Calculated properties

r²SCAN+rVV10 predicts that NbSbSe4 (C2/c) has a ΔEf of -0.59 eV/atom. r²SCAN+rVV10 gives BiRuTaO7 (P21) a ΔEf of -1.78 eV/atom. r²SCAN predicts that La3Hf4N3 (P21/c) has a ΔEf of -1.11 eV/atom. r²SCAN predicts that TiMoAl6 (P4/mmm) has a ΔEf of -0.40 eV/atom. r²SCAN+rVV10 gives Au3SeF (Pmma) a ΔEf of -0.15 eV/atom. r²SCAN+rVV10 gives HgBeTe2 (Pna21) a ΔEf of -0.30 eV/atom. r²SCAN+rVV10 predicts that Si3PS (C2/m) has a ΔEf of -0.21 eV/atom. In the lab, BaMoO3 (Pm-3m) shows a formation enthalpy of -1234 kJ/mol, or -2.558 eV/atom. r²SCAN+U gives BaMoO3 (P4/mmm) a ΔEf of -2.64 eV/atom. r²SCAN predicts that KAlTe2 (I-42d) has a ΔEf of -0.93 eV/atom. r²SCAN gives BaCuN (Pnma) (no spin) a ΔEf of -0.49 eV/atom. r²SCAN gives Mn4OsPd3 (I4mm) a ΔEf of -0.21 eV/atom. r²SCAN+rVV10 gives ScSbSe2 (P21/m) a ΔEf of -1.25 eV/atom. r²SCAN predicts that Ti2RhCu2Ge2Si2 (P4/mmm) has a ΔEf of -0.23 eV/atom. r²SCAN predicts that Mo2AlGe3 (P1) has a ΔEf of -0.19 eV/atom. r²SCAN+rVV10 predicts that AgAuO2H2 (P1) has a ΔEf of -0.59 eV/atom. r²SCAN+U predicts that Ti3Os2O10 (P42/mnm) has a ΔEf of -2.41 eV/atom. HSE06 gives TlRuO4 (P21/c) a ΔEf of -0.74 eV/atom. r²SCAN+rVV10 gives NbVO4F2 (P-1) a ΔEf of -2.88 eV/atom. r²SCAN predicts that Ru2CuSn (Pbcm) has a ΔEf of 0.13 eV/atom. r²SCAN predicts that Sr3RuO5 (Pnma) has a ΔEf of -2.38 eV/atom. r²SCAN predicts that Y2Cu5Bi (Imm2) has a ΔEf of -0.21 eV/atom. r²SCAN+rVV10 predicts that RuIrTeO6 (P312) has a ΔEf of -0.91 eV/atom. r²SCAN+rVV10 predicts that AsTeF (P-1) has a ΔEf of -1.01 eV/atom. r²SCAN+rVV10 gives SnW2Se6 (Pc) a ΔEf of -0.44 eV/atom. r²SCAN gives ZrIBr (P31m) a ΔEf of -1.20 eV/atom. r²SCAN+rVV10 predicts that Ni2MoSe5 (C2/m) has a ΔEf of -0.42 eV/atom. r²SCAN+rVV10 predicts that Hf2Te5 (P21/m) has a ΔEf of -0.83 eV/atom. PBEsol predicts that Sc2Nb3VN6 (P63/mcm) has a ΔEf of -1.61 eV/atom. r²SCAN gives MnFeIr4Al2 (P4/mmm) a ΔEf of -0.70 eV/atom. HSE06+D3 predicts that C28H2O2N28S12 (P-1) has a ΔEf of 0.26 eV/atom. r²SCAN+rVV10 predicts that AlGeBi (P1) has a ΔEf of 0.06 eV/atom. r²SCAN predicts that SnIrS4 (Pbcm) has a ΔEf of -0.50 eV/atom.